Calculated properties

EAM (force field) run on WTa2Mo6 [P-31m] finished: lowest zone-center optical phonon frequency (negative if imaginary) = 89.87 1/cm